1. Pt2Ge3 (P63/mmc): DFT (r2SCAN) density of states at the Fermi energy including spin-orbit interaction 0.32 per eV per atom
2. SbTeSe₃ (P2₁/m, no. 11): r2SCAN+rVV10 electronic DOS at the Fermi energy 0.083 per eV per atom
3. La6N3SeS2 (C2/m): DFT (r2SCAN) second-order elastic constant C44 65.7 GPa, second-order elastic constant C55 45.4 GPa, second-order elastic constant C66 43.5 GPa, second-order elastic constant C15 9.6 GPa, second-order elastic constant C25 -4.3 GPa, second-order elastic constant C35 -10.5 GPa
4. K₂PbCl₂F₂ (I4/mmm, no. 139): r2SCAN+rVV10 effective mass of electrons in the (001) plane 0.62 m_0, effective mass of electrons along the crystallographic c axis 1.8 m_0
5. LiV₆O₁₃ (C2/m, no. 12): r2SCAN+U real part ε1 of the complex permittivity for 633 nm light 4.5, dielectric loss factor ε″ at 633 nm wavelength 2.5
6. NbV3Ga2C2 (P3m1): DFT (r2SCAN) second-order elastic constant C11 334 GPa, second-order elastic constant C12 83.0 GPa, second-order elastic constant C13 132 GPa, second-order elastic constant C33 311 GPa, second-order elastic constant C44 146 GPa, second-order elastic constant C14 -3.8 GPa
7. Ba₃PtIn₃ (C2/m, no. 12): DFT (r2SCAN) 5p-projected electron count per Ba site in the occupied bands 6.0, barycentre of the filled part of the Ba 5p band referenced to the Fermi energy -14.08 eV, 5d-projected electron count per Pt site in the occupied bands 9.2, barycentre of the filled part of the Pt 5d band referenced to the Fermi energy -2.95 eV, 5s-projected electron count per In site in the occupied bands 1.5, barycentre of the filled part of the In 5s band referenced to the Fermi energy -5.14 eV
8. AuInSe₂ (P4₂/m, no. 84): r2SCAN+rVV10 mh (∥ ab) 1.3 m_0, mh* along c 0.53 m_0
9. Pt3Bi4 (C2/m): DFT (r2SCAN) interband contribution to ε2 at 0.5 eV 79, interband contribution to ε2 at 0.75 eV 69, interband contribution to ε2 at 1 eV 61, interband contribution to ε2 at 1.25 eV 43, interband contribution to ε2 at 1.5 eV 31, interband contribution to ε2 at 2 eV 21
10. SrGa₂NpBr₈ (P2/m, no. 10): r2SCAN+rVV10 atomic volume 35.1 Å3/atom
11. HfZrSbAs (P6̄m2, no. 187): DFT (r2SCAN) (remark: metallic, and in good metals electrons carry most of the heat) Pugh's ductility index (B/G) 1.82, longitudinal speed of sound 4.80 km/s, shear sound velocity 2.70 km/s, average acoustic velocity 3.01 km/s, Debye temperature θD 319 K, minimum lattice thermal conductivity 0.72 W m-1 K-1
12. PbMnGe2Cl8 (P-1): r2SCAN+U+rVV10 shifted to the HSE06 gap lowest photon energy with direct absorption coefficient α_dir ≥ 1 μm⁻¹ 4.18 eV, calculated energy difference ΔE (absorption onset minus band gap) 0.07 eV, lowest photon energy with direct absorption coefficient α_dir ≥ 10 μm⁻¹ 4.44 eV, α_dir(589 nm) 0.00 per μm, ideal solar cell efficiency for a 0.5 μm thick absorber with direct absorption only 0.0 %
13. MgAs₂I₈ (P1̄, no. 2): r2SCAN+rVV10 unsigned quadrupole coupling constant (QCC) of As 67.9 MHz, highest zero-field quadrupole resonance frequency of the As nuclei 35.6 MHz
14. IrAu5Zn6 (C2/m): DFT (r2SCAN) unscreened free-carrier plasma energy ħω_p 6.31 eV, lowest of the three principal unscreened plasma energies 5.60 eV, −ε1/ε2 at 633 nm 1.2, solar absorptance αs (opaque) 26 %, luminous transmittance of a 10 nm thick film 32 %, hyperbolic window width 0.00 eV
15. Sc₂PdGa (P4/mmm, no. 123): DFT (r2SCAN) ρ × λ (worst axis) 14.7 ×10⁻¹⁶ Ω m²
16. Sr₃Hf₂ZrAs₆ (C2/m, no. 12): DFT (r2SCAN) perceptual lightness L* 70, a* value -1, CIE b* 18, CIELAB chroma C* 18